Computed values

[PBEsol] monoclinic Ru4Rh3Co in No. 6: distance from cobalt to the closest atom in its first coordination shell = 2.569 Å, maximum first-shell Co–neighbour separation r_max = 2.702 Å
[r2SCAN] monoclinic ScTaCoSi2 in No. 12: distance from cobalt to the closest atom in its first coordination shell = 2.217 Å, maximum first-shell Co–neighbour separation r_max = 2.301 Å